Q: What does PBEsol give for Co2InSb (space group P2_1) (4 GPa) (remark: doubtful)?
A: The average DOS within approximately ±0.2 eV of the Fermi level is 0.485 states/eV per atom.

Task: estimate the PBE result for Y3Ni3Ga8 (space group Cm).
Answer: maximum local spin moment 0.000 μ_B